First-principles data

Within PET-OMat-S (machine-learned potential), Hf3ZnO (hafnium zinc oxide) [Cmcm, no. 63] is found to have a bulk modulus of 139 GPa.
CsNa2SbSe4 [I-42m, no. 121] was studied in PET-OMat-S (machine-learned potential), where its shear modulus (Hill average) equals 5.77 GPa, its Young's modulus (Hill average) equals 15.43 GPa, its elastic constant C11 equals 32.44 GPa, its elastic constant C12 equals 15.60 GPa, its elastic constant C13 equals 9.97 GPa and its elastic constant C33 equals 16.75 GPa.
Within LAK, K6OSe2 [P-3m1, no. 164] is found to have a formation energy of -1.25 eV/atom.
AlB2 (aluminum boride) [P6/mmm, no. 191] (+1.2% shear, axes [11-20] and [1-100]) was studied in DFT-HSE06, where its density of states within about 0.2 eV of the Fermi level equals 0.107 states/eV per atom.
ordered Mg0.8Zn0.2S0.2Se0.8 [P1, no. 1] (-1% uniaxial deformation along [001]) was studied in DFT-PBEsol, where its volume equals 24.5 Å³/atom.
Within HSE12s, Sr2BiSbO4BrCl [Pm, no. 6] (under an applied pressure of 2 GPa) is found to have a calculated smallest direct gap of 4.830 eV.
Al7P2As4Sb [R3m, no. 160] (under an applied pressure of 4 GPa) was studied in DFT-r2SCAN, where its lattice constant a equals 3.956 Å, its lattice constant c equals 68.03 Å, its density equals 3.632 g/cm³, its mean distance to the nearest neighbour equals 2.400 Å and its mean distance from the Al site to its 4 nearest neighbours equals 2.427 Å.
Within MACE-MPA-0 (machine-learned potential), YFe2Al2 [I4/mmm] is found to have a shear modulus (Hill average) of 51.37 GPa, a Young's modulus (Hill average) of 131.1 GPa, an elastic constant C11 of 157.2 GPa, an elastic constant C12 of 58.08 GPa, an elastic constant C13 of 72.59 GPa and an elastic constant C33 of 158.1 GPa.
Within PET-OMAD-S (machine-learned potential), Ba3SiS4O [R3m] (at 1.5 GPa) is found to have a volume of 26.3 Å³/atom.
Within DFT-PBEsol, PtGe3Ni2Si3 [Amm2, no. 38] is found to have a volume of 14.7 Å³/atom.
AcCd2BiO6 (actinium cadmium bismuth oxide) [R3, no. 146] (R3 ordering, 40% unlike pairs) was studied in DFT-HSE06, where its formation energy equals -1.58 eV/atom.
C2H6Zn [P21/c, no. 14] was studied in HSE06+D3(BJ), where its calculated smallest direct gap equals 5.690 eV.
Within SCAN, C54-TiSi2 is found to have a density of states within about 0.2 eV of the Fermi level of 0.347 states/eV per atom.
MgRu2CoC (magnesium ruthenium cobalt carbide) [P4/mmm, no. 123] was studied in DFT (LDA), where its volume equals 11.9 Å³/atom.
Hf3In5 [Pmmm] was studied in SCAN (remark: doubtful: it includes the strain energy of another functional's geometry), where its formation energy equals -0.27 eV/atom.
Within r2SCAN+rVV10, Ni3AuC (nickel gold carbide) [Pm-3m, no. 221] (same cell size and shape as Ni3AuO) is found to have a density of states within about 0.2 eV of the Fermi level of 0.645 states/eV per atom, a spin polarisation near the Fermi level of 14.71 % and a largest spin moment on one atom of 0.300 μB.